First-principles data

[PET-OMat-S (machine-learned potential)] BeHg3S4 in I-42m, #121: formation enthalpy = -0.33 eV/atom
[GGA-PBEsol] Ir2Si2U in P4/nmm, #129 (remark: not the ground state): formation enthalpy = -0.78 eV/atom
[PET-OMat-S (machine-learned potential)] CoPdSi2Zr in F222, #22: formation enthalpy = -0.77 eV/atom
[r²SCAN] BaCdSeTe in R3m, #160: formation enthalpy = -1.30 eV/atom
[r²SCAN+rVV10] Hf2TaZrS8 in P3m1: formation enthalpy = -1.70 eV/atom
[r²SCAN] Cu4S in P-421c, #114 (remark: doubtful): formation enthalpy = 0.13 eV/atom
[r²SCAN+rVV10] Cs2F6Sb in Fm-3m, #225 (remark: doubtful: it includes the strain energy of another functional's geometry): formation enthalpy = -2.78 eV/atom
[r²SCAN] F3PdTl in Pm-3m, #221: formation enthalpy = -1.60 eV/atom
[GGA-PBEsol] CoIr2Ta in Ama2, #40: formation enthalpy = -0.52 eV/atom
[DFT-LDA] H3Np in P-3m1, #164: formation enthalpy = -0.17 eV/atom
[GGA-PBEsol] Au2CuSb4 in R-3m, #166: formation enthalpy = 0.01 eV/atom
[HSE] PbY2 in P4/nmm, #129: formation enthalpy = -0.64 eV/atom
[SCAN] AgAuTi2 in Pmma, #51 (remark: doubtful: it includes the strain energy of another functional's geometry): formation enthalpy = -0.37 eV/atom
[GGA-PBEsol] Cd7Sn2 in P-31m, #162: formation enthalpy = 0.03 eV/atom
[PET-MAD-S 1.6 (machine-learned potential)] GaRu4Sc2Zn in P4/mmm, #123: formation enthalpy = -0.37 eV/atom
[DFT-LDA] F6HgRh in R-3, #148 (remark: doubtful: it includes the strain energy of another functional's geometry): formation enthalpy = -1.78 eV/atom
[PBEsol+D3(BJ)] CaCdO4Zn2 in P3m1, #156 (remark: doubtful: it includes the strain energy of another functional's geometry): formation enthalpy = -1.64 eV/atom
[r²SCAN] CrRuTi2 in Fm-3m, #225: formation enthalpy = -0.39 eV/atom
[GGA-PBEsol] Mg4Mo2N in I4/mmm, #139: formation enthalpy = 0.41 eV/atom
[HSE] Hg3Te4Zn in P-43m, #215: formation enthalpy = -0.35 eV/atom
[PET-OMat-S (machine-learned potential)] TaRuCo in P63/mmc: formation enthalpy = -0.27 eV/atom
[r²SCAN] As2In3P in Pm, #6, Pm ordering, 50% unlike pairs: formation enthalpy = -0.38 eV/atom
[optPBE-vdW] Ag4Bi2CsLi in P3m1, #156 (remark: doubtful: it includes the strain energy of another functional's geometry): formation enthalpy = -0.11 eV/atom
[r²SCAN+D3(BJ)+SOC] ScSiTe3 in P-31m, #162: formation enthalpy = -0.81 eV/atom